Y₂RhSbO₇ in Imma | r²SCAN | upper limit of the phonon spectrum 780 1/cm | ⟨ω_ph⟩ 368 1/cm | Debye temperature θ_D from the average phonon frequency 706 K | maximum phonon gap 18 1/cm | E_ZPE 68.5 meV/atom | c_v at 298 K 0.403 J/(g K)
Sc₅Bi₄Te in I4/m | r²SCAN | resistivity temperature coefficient α at 300 K 0.36 % per K | electrical resistivity at 77 K 3.7 uOhm cm | electrical resistivity ρ at 300 K of a 8 nm wire oriented along the most favourable of the three axes 45 uOhm cm | 300 K current-weighted mean free path of conduction electrons 13 nm | τ_Drude (300 K) 22 fs | κ_el at 300 K from the Wiedemann–Franz relation 30 W/m·K
ErS₂ in P2₁/c, T/K = 300 | r²SCAN | third-order force as a percentage of the second-order force for classical thermal displacements 15 | 100 × τ_4ph⁻¹/τ_total⁻¹ for heat-carrying modes 5 | coherence contribution to lattice thermal conductivity in percent 7
Cs2KCrF6 in Fm-3m | r2SCAN+U | rms atomic displacement of cesium per Cartesian direction at 298 K 0.129 angstrom | rms atomic displacement of potassium per Cartesian direction at 298 K 0.109 angstrom | rms atomic displacement of chromium per Cartesian direction at 298 K 0.090 angstrom | rms atomic displacement of fluorine per Cartesian direction at 298 K 0.140 angstrom
laurionite-type Ba(OH)I, conduction electrons | r2SCAN+SOC | Seebeck coefficient at 900 K and a carrier concentration of 1e+18 cm⁻³ -640 μV/K | Seebeck coefficient at 900 K and a carrier concentration of 1e+19 cm⁻³ -443 μV/K | Seebeck coefficient at 900 K and a carrier concentration of 1e+20 cm⁻³ -252 μV/K | Seebeck coefficient at 900 K and a carrier concentration of 1e+21 cm⁻³ -103 μV/K
Ba(AsF6)F in P-1, holes | r2SCAN+SOC | Seebeck coefficient at 900 K and a carrier concentration of 1e+18 cm⁻³ 760 μV/K | Seebeck coefficient at 900 K and a carrier concentration of 1e+19 cm⁻³ 562 μV/K | Seebeck coefficient at 900 K and a carrier concentration of 1e+20 cm⁻³ 363 μV/K | Seebeck coefficient at 900 K and a carrier concentration of 1e+21 cm⁻³ 160 μV/K
pyrite-type GeN₂ in Pa3̄, T/K = 300 | r²SCAN | lattice thermal conductivity κ_L 77 W/m·K | lattice thermal conductivity κ_pure of isotopically pure material 86 W/m·K | lattice thermal conductivity at a grain size of 100 nm 24 W/m·K | phonon thermal diffusivity D_ph 27 mm²/s | C_V per unit volume 2.90 MJ/(m³ K) | anharmonic phonon line width in % of frequency (heat-capacity-weighted average) 0.49
C6H11N9O10 in P21 | r2SCAN+rVV10 | ΔE_f -0.2 eV per atom
zinc blende ZnS in F4̄3m | r²SCAN (remark: signs depend on the cell's orientation) | r41 (electronic contribution) -1.35 pm/V
Sr2PtRuO6 in C2/m, at 300 K | r²SCAN | frequency at which the normalised accumulated lattice thermal conductivity reaches 50% 53 1/cm | frequency at which the normalised accumulated lattice thermal conductivity reaches 90% 137 1/cm
Sr₃Al₂Sn₂ in Immm, conduction electrons | HSE06+SOC | Seebeck coefficient at 600 K and a carrier concentration of 1e+18 cm⁻³ -4 μV/K | Seebeck coefficient at 600 K and a carrier concentration of 1e+19 cm⁻³ -4 μV/K | Seebeck coefficient at 600 K and a carrier concentration of 1e+20 cm⁻³ -4 μV/K | Seebeck coefficient at 600 K and a carrier concentration of 1e+21 cm⁻³ -1 μV/K
BaAgAs in P6₃/mmc | r2SCAN+rVV10 | vibrational free energy at 50 K 18 meV/atom | vibrational free energy at 100 K 11 meV/atom | vibrational free energy at 200 K -18 meV/atom | vibrational free energy at 298 K -59 meV/atom | vibrational free energy at 600 K -228 meV/atom | vibrational free energy at 1000 K -512 meV/atom